Q: What does r2SCAN+U+rVV10 give for Cr$_2$InTl$_3$Cl$_9$ (P$\bar{3}$m1)?
A: The states at Fermi level with spin-orbit coupling is 0.09 per eV per atom.